DFT results

crystal; symmetry; case; theory; remark; result
triclinic Hf2NbVN4; P-1; P-1 ordering, 60% unlike pairs; DFT (PBEsol); -; "density of electronic states g(E) within roughly 0.4 eV on either side of the Fermi level 0.279 states/eV per atom; E − E(Cm ordering) -1.161 meV/atom"
orthorhombic TaPtGe; Pnma; -; DFT (r2SCAN); -; "density of electronic states g(E) within roughly 0.4 eV on either side of the Fermi level 0.486 states/eV per atom; G_H 33.92 GPa; E_VRH 96.15 GPa; Hill-averaged Poisson ratio 0.417; polycrystalline longitudinal elastic wave velocity v_l 3.920 km s⁻¹; S-wave velocity of the polycrystalline material 1.477 km s⁻¹"
TiMo3SSe7; Cm; at 4 GPa; DFT-LDA; -; density of electronic states g(E) within roughly 0.4 eV on either side of the Fermi level 0.341 states/eV per atom
orthorhombic Sr3Cd2SnGe; Imm2; -; DFT (PBEsol); doubtful: it relaxed to a cell whose proportions differ from the given one's by over 8%; density of electronic states g(E) within roughly 0.4 eV on either side of the Fermi level 0.592 states/eV per atom
cubic Co4CuSe8; F-43m; (111) plane strained biaxially by +1%, remaining dimensions unchanged; DFT (PBEsol); -; "density of electronic states g(E) within roughly 0.4 eV on either side of the Fermi level 0.566 states/eV per atom; strain energy 1.588 meV/atom; average in-plane stress (tensile positive) 1.446 GPa"
monoclinic La4Zn4Al3In; Pm; -1.5% uniaxial strain parallel to [100]; r²SCAN+SOC; -; density of electronic states g(E) within roughly 0.4 eV on either side of the Fermi level 0.524 states/eV per atom
trigonal Hf2TaZrS8; P3m1; -; vdW-DF2; -; density of electronic states g(E) within roughly 0.4 eV on either side of the Fermi level 0.282 states/eV per atom
Hf3Ru2Ni; P4/mmm; -; DFT (PBEsol); -; density of electronic states g(E) within roughly 0.4 eV on either side of the Fermi level 0.627 states/eV per atom
SrMnRhAs2; F222; -; MS-B86bl; -; "density of electronic states g(E) within roughly 0.4 eV on either side of the Fermi level 0.477 states/eV per atom; maximum local spin moment 3.107 μ_B"
tetragonal MgIrAgIn; P-42m; -; MS-PBEl; -; density of electronic states g(E) within roughly 0.4 eV on either side of the Fermi level 0.349 states/eV per atom
orthorhombic SnCu3O4; Fmm2; -; DFT (PBEsol); -; "density of electronic states g(E) within roughly 0.4 eV on either side of the Fermi level 0.783 states/eV per atom; spin polarization P close to the Fermi level -23.05 %; maximum local spin moment 0.194 μ_B"
Ti3NbAl8; Cm; +2% uniaxial strain along [010]; DFT (r2SCAN); -; "density of electronic states g(E) within roughly 0.4 eV on either side of the Fermi level 0.407 states/eV per atom; strain energy 3.182 meV/atom; uniaxial stress σ (positive in tension) 3.403 GPa"
Ag3GeS4; Pmn21; -; r²SCAN-L; -; density of electronic states g(E) within roughly 0.4 eV on either side of the Fermi level 0.626 states/eV per atom
monoclinic Ni5AuAgIn5; Cm; -; DFT (r2SCAN); -; density of electronic states g(E) within roughly 0.4 eV on either side of the Fermi level 0.454 states/eV per atom
RuS4; C2/c; -; DFT-LDA; doubtful: it relaxed to a cell whose proportions differ from the given one's by over 8%; density of electronic states g(E) within roughly 0.4 eV on either side of the Fermi level 0.629 states/eV per atom
paramontroseite vanadium(IV) oxide; -; ε_biax = -0.8% in the (010) plane; DFT (r2SCAN); -; "density of electronic states g(E) within roughly 0.4 eV on either side of the Fermi level 0.411 states/eV per atom; spin polarization P close to the Fermi level 99.92 %; maximum local spin moment 0.842 μ_B; strain energy 0.753 meV/atom; average in-plane stress (tensile positive) -1.420 GPa"
trigonal Mo2Re2S3Te5; P3m1; pressurized to 2 GPa; hybrid DFT (HSE06); -; "density of electronic states g(E) within roughly 0.4 eV on either side of the Fermi level 0.240 states/eV per atom; spin polarization P close to the Fermi level 40.24 %; maximum local spin moment 0.750 μ_B"
orthorhombic V2NiRu7Si6; Fmm2; ε_biax = -1.5% in the (001) plane; DFT (PBEsol); -; "density of electronic states g(E) within roughly 0.4 eV on either side of the Fermi level 0.569 states/eV per atom; strain energy 8.172 meV/atom; average in-plane stress (tensile positive) -6.915 GPa"
monoclinic La8Sb2Te4SeS; C2/m; -; optB88-vdW; -; density of electronic states g(E) within roughly 0.4 eV on either side of the Fermi level 0.472 states/eV per atom
orthorhombic RuPd3Ir2Si3; Amm2; -; optB88-vdW; -; density of electronic states g(E) within roughly 0.4 eV on either side of the Fermi level 0.666 states/eV per atom
NiSi2P3; Cm; Imm2 order; r²SCAN+rVV10; -; density of electronic states g(E) within roughly 0.4 eV on either side of the Fermi level 0.247 states/eV per atom
tetragonal HfCo2Ga; P4/mmm; -; SCAN+rVV10; -; density of electronic states g(E) within roughly 0.4 eV on either side of the Fermi level 0.685 states/eV per atom
cubic Y2SbTe; Fd-3m; -; DFT (PBEsol); -; "density of electronic states g(E) within roughly 0.4 eV on either side of the Fermi level 0.391 states/eV per atom; E − E(R-3m ordering) -0.026 meV/atom"
tetragonal Rb2CrCl2Br2; I4/mmm; antiferromagnetic order between adjacent (101) planes; DFT (r2SCAN); -; "density of electronic states g(E) within roughly 0.4 eV on either side of the Fermi level 0.239 states/eV per atom; maximum local spin moment 3.548 μ_B"
Sc2Ti6AsP3; Amm2; -; LAK; -; density of electronic states g(E) within roughly 0.4 eV on either side of the Fermi level 0.706 states/eV per atom
tetragonal RhIn3; P4_2/mnm; pressurized to 6 GPa; DFT-LDA; -; density of electronic states g(E) within roughly 0.4 eV on either side of the Fermi level 0.290 states/eV per atom
ScB12; Fm-3m; at 4.5 GPa; DFT (r2SCAN); -; density of electronic states g(E) within roughly 0.4 eV on either side of the Fermi level 0.076 states/eV per atom
monoclinic Fe10CoPd; C2/m; -1% uniaxial strain parallel to [010]; r²SCAN+rVV10; -; "density of electronic states g(E) within roughly 0.4 eV on either side of the Fermi level 0.533 states/eV per atom; spin polarization P close to the Fermi level -51.48 %; maximum local spin moment 3.017 μ_B"
UNi2Ge2; I4/mmm; -; DFT (PBEsol); -; "density of electronic states g(E) within roughly 0.4 eV on either side of the Fermi level 1.665 states/eV per atom; maximum local spin moment 1.789 μ_B"
orthorhombic MoTlOF2; Imma; ordered variant in Imma; DFT (r2SCAN); -; density of electronic states g(E) within roughly 0.4 eV on either side of the Fermi level 0.482 states/eV per atom
Zr6AlGa2N3; C2/m; -; HISS+SOC; -; density of electronic states g(E) within roughly 0.4 eV on either side of the Fermi level 0.301 states/eV per atom
monoclinic Cr3W6Mo2; C2/m; -; HISS; -; density of electronic states g(E) within roughly 0.4 eV on either side of the Fermi level 0.369 states/eV per atom